Calculated properties

Within SCAN, InGaNSb (P3m1) is found to have a density of states within about 0.2 eV of the Fermi energy of 0.177 states/eV per atom.

AsN2F5 (Immm) was studied in r2SCAN+D3(BJ), where its formation energy equals -1.6 eV atom⁻¹.

B2 NiMn (Pm3̄m) (biaxially strained by -0.5% in the (001) plane) was studied in PBEsol+SOC, where its density of states within about 0.2 eV of the Fermi energy equals 0.762 states/eV per atom, its largest single-site spin moment (m_max) equals 3.417 μB and its magnitude of the largest atomic orbital magnetic moment equals 0.048 μB.

Y2Ru3Au (R-3m) (on the lattice of Y2Ru3Cu) was studied in DFT (r2SCAN), where its ⟨dNN⟩ equals 2.777 Å and its average Au-site bond length (6 nearest neighbors) equals 2.653 Å.

Au4In3Sn3 (P3m1) was studied in PET-OMat-S (machine-learned potential), where its volume per atom equals 25 Å³ per atom.

Within MS-B86bl, MgCd₄Zn₃Se₈ (P3m1) (in the unit cell of MgCd₄Zn₃S₈) is found to have a calculated band-gap energy of 1.2 eV.

TiCo₂As₂ (P3̄m1) was studied in DFT (r2SCAN), where its calculated band-gap energy equals 0.0 eV.

SrCaPdNiAs₄ (P1) (-0.5% axial strain in the [100] direction) was studied in DFT (r2SCAN), where its lattice constant a equals 6.262 Å, its b lattice parameter equals 6.313 Å, its cell length c equals 8.563 Å, its density equals 6.015 g/cm3, its ⟨dNN⟩ equals 2.611 Å and its shortest Ca–neighbor distance in the first coordination shell equals 3.123 Å.

Pd₂CuSn (P4/mmm) (in the unit cell of Pd₂AgSn) was studied in DFT (r2SCAN), where its ⟨dNN⟩ equals 2.785 Å and its average Cu-site bond length (12 nearest neighbors) equals 2.845 Å.

Within DFT (r2SCAN), Au₆Pt₅ (Immm) is found to have a density of states within about 0.4 eV of the Fermi energy of 0.721 states/eV per atom.

SnSeO (P31) was studied in DFT (r2SCAN), where its stiffness matrix element C13 equals 16.48 GPa, its stiffness matrix element C33 equals 49.30 GPa, its stiffness matrix element C44 equals 15.62 GPa, its Poisson's ratio νH in the Hill approximation equals 0.293, its polycrystalline P-wave velocity equals 2.818 km/s and its isotropic aggregate VS equals 1.525 km/s.

YAlGeO₅ (Pbam) (biaxially strained by +4.5% in the (010) plane) was studied in PET-OMat-S (machine-learned potential), where its total energy per atom referenced to zero strain equals 37.41 meV atom⁻¹ and its ⟨σ∥⟩ (tension positive) equals 11.04 GPa.

Cs2InBiI6 (Fm-3m) (-3% biaxial strain in the (111) plane) was studied in hybrid DFT (HSE06), where its lattice constant a equals 12.66 Å, its density equals 4.447 g/cm3, its ⟨dNN⟩ equals 3.301 Å, its shortest Bi–neighbor distance in the first coordination shell equals 3.067 Å, its longest Bi–X distance (X = first-shell neighbor) equals 3.067 Å and its lattice strain perpendicular to the (111) planes equals 6.044 %.

Within r2SCAN+D3(BJ), C₂₀H₂₈O₄ (P1̄) (remark: doubtful) is found to have a hole effective mass mh* harmonically averaged over directions of 5.375 m₀.

CrCu₂ZnN (P4/mmm) (biaxially strained by -3% in the (001) plane) was studied in DFT (r2SCAN), where its density of states within about 0.2 eV of the Fermi energy equals 0.292 states/eV per atom, its electron spin polarization in an energy window around EF equals -4.50 % and its largest single-site spin moment (m_max) equals 2.788 μB.

InGa₆N₄As₃ (R3m) was studied in hybrid DFT (HSE06), where its density of states within about 0.4 eV of the Fermi energy equals 0.071 states/eV per atom.

Within hybrid DFT (HSE06), NaLi₂Rh₃Te₆ (R3̄) is found to have a CBM effective mass of 0.44 m₀.

CrPtPdNi (P2/m) (-0.8% biaxial strain in the (010) plane) was studied in SevenNet-l3i5 (machine-learned potential), where its total energy per atom referenced to zero strain equals 1.649 meV atom⁻¹ and its ⟨σ∥⟩ (tension positive) equals -2.417 GPa.

Hg₉Li (Pmmm) (in the unit cell of Ag₉Li) was studied in DFT (PBEsol), where its K0 equals 225 GPa.

HgZn5Se2Te4 (P3m1) was studied in AM05, where its calculated band-gap energy equals 0.0 eV.

Mg3MnO4 (Pmmm) (+0.8% biaxial strain in the (010) plane) was studied in PET-OMat-S (machine-learned potential), where its volume per atom equals 10 Å³ per atom.

Mg6CdAl (P4/mmm) was studied in DFT (r2SCAN), where its K0 equals 47 GPa.

Au₄SnSb (P4mm) was studied in hybrid DFT (HSE06), where its calculated band-gap energy equals 0.0 eV.

Within r2SCAN+rVV10, CaAl₂Te₄ (I422) is found to have a formation energy of -0.9 eV atom⁻¹.

Within LAK, BaSrRhSn (R3m) is found to have a density of states within about 0.2 eV of the Fermi energy of 0.963 states/eV per atom and a mean magnitude of the group velocity on the Fermi surface of 3.025 10⁵ m/s.

Within OFR2, La₃TiAl₂O₉ (P3̄m1) is found to have a total magnetic moment per atom of 0.1 Bohr magnetons per atom.

AlBN₂ (P4̄m2) (biaxially strained by -3% in the (110) plane) was studied in DFT (PBEsol), where its lowest ω_opt(Γ) (< 0 if imaginary) equals 226.4 cm⁻¹, its ⟨ε∞⟩ equals 4.764 and its isotropically averaged refractive index n(λ → ∞) equals 2.183.

Within hybrid DFT (HSE06), Rb₃OsSe₄ (I4/mmm) is found to have a total magnetic moment per atom of 0.1 Bohr magnetons per atom.

KLaTi₂O₆ (C2/m) was studied in hybrid DFT (HSE06), where its calculated Eg (direct) equals 5.162 eV.

Zn₃STe₂ (P3m1) (+1% axial strain in the [11̄00] direction) was studied in AK13, where its calculated band-gap energy equals 1.4 eV.

Within hybrid DFT (HSE06), K₂MgCl₂I₂ (I4/mmm) (pressurized to 1.5 GPa) is found to have a ΔV/V0 of -6.819 %.

Within DFT (r2SCAN), PtInSi (P4/nmm) (+1.5% axial strain in the [110] direction) is found to have a calculated band-gap energy of 0.0 eV.